Computed values

Formula	Space group	System	Theory	Result	experiment
orthorhombic La3AlTe6	Cmc2_1	temperature: 900, bands: hse06, carriers: holes, doping: 19	perturbation theory (r2SCAN)	electronic permittivity, as AMSET was given it 7.8	-
tetragonal LiOH	P4/nmm	-	DFT-HSE06	calculated band gap 6.15 eV	-
GeAsH	P3m1	-	r2SCAN+rVV10	net magnetic moment 0.00 μB per atom	-
monoclinic BiRh3O6	C2/m	-	DFT-r2SCAN	bulk modulus 133 GPa	-
trigonal Be4GeO6	P3	carriers: electrons	PBEsol, with the gap widened to HSE06's	electronic permittivity with the gap widened to HSE06's 2.9; static permittivity with the gap widened to HSE06's 7.7	-
trigonal Mg2Sn(CN2)N2	P-3m1	-	DFT-r2SCAN	net magnetic moment 0.00 μB per atom	-
GaN	Pm-3n	-	HSE06, on the structure from r2SCAN	electronic permittivity in HSE06 4.33	GaN (P63mc): electronic permittivity = 5.5
cubic Zr3N4	-	carriers: holes	a model fitted to full electron-phonon transport (PBEsol, on bands fitted to HSE06's, with spin-orbit coupling)	peak power factor with holes 23 μW/(cm K²)	-
triclinic TaRe5Te8	P1	temperature: 600, bands: hse06, carriers: holes, doping: 19	phonons at Γ and the response to a field (r2SCAN+rVV10)	static permittivity, as AMSET was given it 16.5; polar phonon's effective energy 19 meV	-
tetragonal Fe4Ni5Zn	P4/m	-	DFT-r2SCAN	volume 11.3 Å³ per atom	-
AuScO2	R-3m	temperature: 300	DFT-r2SCAN	lattice thermal conductivity along c at 300 K by the Boltzmann equation in r2SCAN 21.83 W/(m K)	-
monoclinic MgSc3Zr2N6	C2/m	-	r2SCAN, for the best-conducting or the mean polarisation	energy of the lowest plasmon for the best-conducting or the mean polarisation 1.50 eV	-
monoclinic Ta2W3Si10	C2/m	(11-2) surface plane	DFT-r2SCAN	surface energy 2.22 J/m²	-
monoclinic TiWMoO8	P2_1	-	HSE06, on the structure from r2SCAN+rVV10	electronic permittivity in HSE06 5.47	-
monoclinic Na2Si2O5	P2_1/c	-	DFT-r2SCAN	calculated band gap 5.26 eV	-
Cs2ZnPb	P42/m	-	DFT-HSE06	calculated band gap 0.59 eV	-